Simulation summary

[LDA] K2CaI4 in I4/mmm: hole mass (harmonic mean over directions) = 1.157 m_e
[r2SCAN] SrBa3Ti4O12 in Amm2 (remark: doubtful): hole mass (harmonic mean over directions) = 1.218 m_e
[PBEsol] CsAuSe2 in P4/mbm, tetragonal, at 1.5 GPa: hole mass (harmonic mean over directions) = 0.841 m_e
[r2SCAN] MgPb3Sn2Te6 in P3m1, trigonal: hole mass (harmonic mean over directions) = 0.109 m_e, shear modulus (Hill average) = 25.16 GPa, Young's modulus (Hill average) = 63.41 GPa, elastic constant C11 = 73.87 GPa, elastic constant C12 = 25.40 GPa
[HSE06] HfZrO4 in Pm, monoclinic (remark: doubtful): hole mass (harmonic mean over directions) = 2.698 m_e
[PBEsol] corundum-type Ga2O3, -2.4% biaxial strain in the (10-10) plane (remark: doubtful): hole mass (harmonic mean over directions) = 1.436 m_e
[r²SCAN+D4] delafossite LaCuO2 in R-3m, +1.6% biaxial strain in the (10-10) plane, other dimensions held (remark: doubtful): hole mass (harmonic mean over directions) = 2.105 m_e
[WC] Y2LuScS6 in C2/m, monoclinic: hole mass (harmonic mean over directions) = 0.626 m_e